DFT results

Ni5PtFeMn (Amm2, No. 38), uniaxially strained by +1% along [100] / PET-OMat-S (machine-learned potential) / volume 11.9 Å3/atom
FeNaClBr3 (P1, No. 1) / PBEsol / formation energy per atom -0.97 eV per atom
Sc8AsP3Sb4 (I4/mmm, No. 139) / r2SCAN+SOC / formation energy per atom -1.30 eV per atom
SnTiMg4O8 (P-1, No. 2), (001) biaxial strain, ε = -1.5% / r2SCAN / cell parameter a 5.610 Å / unit cell dimension b 5.914 Å / lattice parameter c 6.054 Å / crystallographic density Dx 3.913 g/cc / mean nearest-neighbour distance 1.943 Å / minimum first-shell coordination distance d_min of O 1.932 Å
ZnAg3Y4 (P4/mmm, No. 123) / LDA / theoretical band-gap energy 0.00 eV
SnO2 (I4/m) / r2SCAN / average electron effective mass 0.31 m0; vs experimental value: SnO2 (P42/mnm): electron mass = 0.3 m_e (density-of-states)
Mn5B6 (Cmmm, No. 65), ferromagnetically ordered / LDA / D(E) averaged from about 0.4 eV below to about 0.4 eV above EF 0.724 states/eV per atom / spin polarization near EF 19.09 %
Ba4Cu2Au (P1), P1 order / PBEsol / theoretical band-gap energy 0.00 eV
PbSnGe4Si10 (Amm2, No. 38), (010) biaxial strain, ε = +0.75% / PET-OMAD-S (machine-learned potential) / total energy per atom referenced to zero strain 1.041 meV/atom / mean biaxial stress (tension positive) 1.036 GPa
GaAlCo2Fe2Ti2 (P-4m2, No. 115) / r2SCAN / single-crystal elastic constant C33 392.8 GPa / single-crystal elastic constant C44 147.6 GPa / polycrystalline Poisson's ratio ν (Hill average) 0.223 / longitudinal sound velocity vl (polycrystalline) 7.391 km/s / isotropic aggregate VS 4.415 km/s / θD from elastic constants 636.4 K
Mo2TiHfSi4 (Pmm2, No. 25), at a pressure of 6 GPa / r2SCAN+rVV10 / D(E) averaged from about 0.2 eV below to about 0.2 eV above EF 0.401 states/eV per atom
Bi2NiRuTi2 (I-42d, No. 122), (001) biaxial strain, ε = +0.8% / PET-MAD-S 1.6 (machine-learned potential) / volume 19.4 Å3/atom
Nb4AgCu3O12 (P1, No. 1), at a pressure of 7.5 GPa / PET-OMat-S (machine-learned potential) / volume 11.3 Å3/atom
rhombohedral CuLaO3, uniaxially strained by -1% along [0001] / PBEsol / optical reflectivity at a wavelength of 589 nm 42.50 % / refractive index at 589 nm 1.428 / extinction coefficient at 589 nm 2.010 / refractive index at 193 nm 2.009 / extinction coefficient at 193 nm 0.750
SnY3Mg2 (P-3m1, No. 164), (0001) biaxial strain, ε = +1.2% / PBEsol / D(E) averaged from about 0.2 eV below to about 0.2 eV above EF 0.749 states/eV per atom / total energy per atom referenced to zero strain 3.098 meV/atom / mean biaxial stress (tension positive) 1.592 GPa
Pt2YSb (P6_3/mmc, No. 194) / HSE06 (remark: doubtful: it includes the strain energy of another functional's geometry) / formation energy per atom -1.15 eV per atom
C26H8Br2F14N2O4 (P-1, No. 2), at a pressure of 0.5 GPa / mBEEF (remark: doubtful) / average electron effective mass 2.33 m0
CdGa2SiO6 (P-6m2) / r2SCAN+D3(BJ) / volume 11.5 Å3/atom
CoTiC2 (P4/nmm, No. 129) / r2SCAN / optical reflectivity at a wavelength of 589 nm 54.45 % / refractive index at 589 nm 4.211 / extinction coefficient at 589 nm 3.134 / refractive index at 193 nm 1.821 / extinction coefficient at 193 nm 2.157
Ta2Se5 (Pmmn), -1% biaxial strain in the (001) plane / MGGAC / theoretical band-gap energy 1.21 eV
LiNbPt2 (P4/mmm) / PBEsol / single-crystal elastic constant C13 108.8 GPa / single-crystal elastic constant C44 111.7 GPa / polycrystalline Poisson's ratio ν (Hill average) 0.261 / longitudinal sound velocity vl (polycrystalline) 4.323 km/s / isotropic aggregate VS 2.459 km/s / θD from elastic constants 336.4 K
LaHfSbO6 (P312), +1% biaxial strain in the (11-20) plane / r2SCAN / out-of-plane strain ε⊥ for the (11-20) orientation -0.898 %
TaCaBa2O6 (C2/m, No. 12), (001) biaxial strain, ε = +0.5% / MACE-MPA-0 (machine-learned potential) / volume 15.9 Å3/atom
HfFePd6 (P4/mmm) / HSE06 (remark: not the ground state) / spin polarization near EF -6.00 % / maximum local spin moment 3.913 μ_B